First-principles data

compound & space group & system & method & remark & three-axis-averaged transverse orbital Δρ/ρ(0) at Bℓ = 100 T nm (ℓ the mean free path) [%] & three-axis-averaged transverse orbital Δρ/ρ(0) at Bℓ = 1000 T nm (ℓ the mean free path) [%] & longitudinal orbital MR ratio [ρ(B) − ρ(0)]/ρ(0) at Bℓ = 100 T nm, three-axis mean [%] & longitudinal orbital MR ratio [ρ(B) − ρ(0)]/ρ(0) at Bℓ = 1000 T nm, three-axis mean [%] \\
\hline
CaPt2Ge2 & P4/nmm & r2SCAN structure & r2SCAN + Boltzmann transport with a constant mean free path & not checked against measurements & 3.0 & 84 & 1.1 & 22 \\
Sn₄AuNi₂ & R3̄m & r²SCAN geometry & HSE06 + Boltzmann transport with a constant mean free path & not checked against measurements & 1.8 & 48 & 1.1 & 27 \\
parkerite-type Bi₂Pd₃Se₂ & - & r2SCAN-relaxed structure, c < b < a & r2SCAN + SOC + Boltzmann transport with a constant mean free path & not checked against measurements & 1.2 & 47 & 0.55 & 12 \\
Au₄Zr & Pnma & relaxed using the r2SCAN functional, b the shortest axis and c the longest & HSE06 + Boltzmann transport with a constant mean free path & not checked against measurements & 2.1 & 51 & 1.2 & 21 \\